Calculated properties

Ti at the (10-11)[1-210] symmetric tilt grain boundary in hcp Ru, substituting for Ru 2.3 Å from the boundary plane, one solute atom per 0.66 nm²
functional: r2SCAN meta-GGA
remark: this method missed its lab check
dopant or impurity segregation energy, bulk Ru substitutional site as zero (negative if trapped): -0.12 eV